At the r2SCAN level, a (10-10)-oriented slab of La6GaSn2 (with a thickness of about 7 Å, orientation given in the ordered crystal's own axes) shows a work function of 2.6 eV.